Simulation summary

trigonal ordered In0.5Ga0.5Sb [P3m1, trigonal] was studied in DFT (PBE), where its bulk modulus B0 equals 39 GPa.

Cd3HgS3Se [Pm] was studied in SevenNet-l3i5 (machine-learned potential), where its bulk modulus B0 equals 51 GPa.